Within r²SCAN+rVV10, the (112) face of Lu4Hf3O12 [P-1] is found to have an electron affinity (semilocal DFT) of 1.77 eV and an IE (semilocal DFT) of 6.61 eV.